We ran hybrid DFT (HSE06) on Ag2TeI4 (100) in I4/m (8.0 Å thick layer) and found that its valence band maximum below the vacuum level is 6.69 eV.
We ran BEEF-vdW on the (11-20) surface of AlB3N4 in R3m (4.0 Å film) and found that its E_vac − E_CBM is 4.59 eV.
When Pt5Se8Te2 in P-3m1 is calculated with WC, the N(E) within ~0.4 eV of E_F is 0.318 states/eV per atom.
We ran DFT (r2SCAN) on the (010) surface of Sc3GeTe2 in C2/c (18.1 Å film) and found that its E_surf is 1.37 J m⁻².
When Fe(Mg) in RuMgBa2O6 in Fm-3m (1 of 4 replaced) is calculated with HISS (remark: not the ground state), the net spin magnetic moment per cell is 14 μ_B and the maximum local spin moment is 4.236 μ_B.
We ran vdW-DF3-opt2 on NbHfTe4 in P-3m1 and found that its N(E) within ~0.4 eV of E_F is 0.484 states/eV per atom.
We ran MACE-MPA-0 (machine-learned potential) on PdHf2P2 in P6_3/mmc and found that its formation enthalpy is -1.04 eV per atom.
When Pb(Sb) (3-fold site) in a sheet of ordered ScSbSe1.5Te1.5 (25% Pb substitution) is calculated with v2-sregTM (remark: doubtful), the vacuum work function is 5.15 eV.
When Cd2OsC6N6 in P-31m is calculated with mBEEF, the calculated largest energy gap near the Fermi level is 3.054 eV and the calculated energy separation between the highest filled and lowest empty states is 3.054 eV.
When a neutral Ca interstitial in SrCa3Au4 in P4/mmm (32-atom cell) is calculated with DFT (LDA), the N(E) within ~0.4 eV of E_F is 0.625 states/eV per atom.
We ran DFT-PBEsol on the (100) surface of Ru2CuAl3 in P4/nmm (8.5 Å film) and found that its N(E) within ~0.2 eV of E_F is 0.539 states/eV per atom.
When neutral v(Ge) (site 5 of 11) in SnGe11 in Pm (periodic cell with 24 atoms) is calculated with DFT-PBEsol, the N(E) within ~0.4 eV of E_F is 0.236 states/eV per atom.
We ran DFT (r2SCAN) on ZnCa4Sr3 in P4/mmm and found that its N(E) within ~0.4 eV of E_F is 1.096 states/eV per atom.
We ran HISS on RhMnZr2 in P4/mmm and found that its calculated E_gap is 0.00 eV.
We ran hybrid DFT (HSE06) on ordered Mg0.2Zn0.8Se0.8Te0.2 (010) in Cm (6.1 Å thick layer) and found that its ⟨d_NN⟩ is 2.447 angstrom, its slab thickness between the outermost nuclei is 4.662 angstrom and its shortest interatomic distance d_min is 2.385 angstrom.
We ran hybrid DFT (HSE06) on Pd(In) in GaInO3 II (1 of 8 replaced) (remark: doubtful) and found that its calculated largest energy gap near the Fermi level is 1.986 eV. Experiment gives undoped GaInO3 (β-Ga2O3 type, C2/m) a band gap of 3.3 eV (approximate).
When neutral Li(i) in SnTlAgF6 in P312 (periodic cell with 27 atoms) is calculated with SCAN, the net spin magnetic moment per cell is 1 μ_B and the maximum local spin moment is 0.190 μ_B.
When Ir2SrSi2 (100) in I4/mmm (8.2 Å thick layer) is calculated with TASK, the N(E) within ~0.2 eV of E_F is 0.286 states/eV per atom.
We ran DFT (r2SCAN) on Ni2TiHf2 (001) in Immm (8.4 Å thick layer) and found that its E_surf is 2.25 J m⁻².
When ZnBeMgTe3 in P3m1 is calculated with DFT (r2SCAN), the effective mass of electrons is 0.17 m_e.
When Zn10Au3PdMg2 in Cm is calculated with PET-MAD-S 1.6 (machine-learned potential), the cell volume per atom is 15.9 Å^3/atom.
When ordered Mg0.25Cd0.75Se0.5Te0.5 in Cm is calculated with DFT (r2SCAN), the avg. distance from Se to its 4 NNs is 2.647 angstrom.
We ran DFT (r2SCAN) on Cd substituting for Ag in Ta8Ag in I4/mmm (1 in 5) and found that its N(E) within ~0.4 eV of E_F is 0.869 states/eV per atom.
When KFr3Br2Cl2 in Cmmm is calculated with DFT (r2SCAN), the bulk modulus K is 13 GPa.
We ran DFT (r2SCAN) on a neutral Cu vacancy in Ca2Cu3Ge in P63/mmc (36-atom cell) and found that its average displacement of first-nearest-neighbor atoms away from the defect site is 0.027 angstrom and its greatest distance moved by any host atom is 0.188 angstrom.
We ran DFT-PBEsol on a neutral Al vacancy (site 1 of 2) in AlB2P3 in P3m1 (36-atom cell) and found that its N(E) within ~0.4 eV of E_F is 0.106 states/eV per atom.
We ran EAM (force field) on Ta2Mo in P4/nmm and found that its lowest optical phonon frequency at Γ (imaginary shown as negative) is 75.12 1/cm.
When CoIr5NiRu5 in Imm2 is calculated with DFT (r2SCAN), the crystal density is 16.29 g/cm³, the ⟨d_NN⟩ is 2.634 angstrom, the a-axis length is 3.777 angstrom, the unit cell dimension b is 11.22 angstrom, the lattice constant c is 7.618 angstrom and the avg. distance from Ir to its 12 NNs is 2.672 angstrom.
We ran DFT-PBEsol on PbCdO3 (10-11) in R-3 (9.3 Å thick layer) and found that its E_vac − E_CBM is 6.13 eV.
We ran MACE-MPA-0 (machine-learned potential) on Y4CN in Imma and found that its formation enthalpy is -0.74 eV per atom.
We ran DFT (r2SCAN) on neutral v(F) (site 3 of 3) in a sheet of HfSn2F8 (relative to the pure elements, supercell of 33 atoms) and found that its defect formation enthalpy ΔH_f is 5.16 eV.
We ran DFT-PBEsol on FeTi5N6 (010) in C2/m (4.5 Å thick layer) (remark: not the ground state) and found that its vacuum work function is 3.51 eV.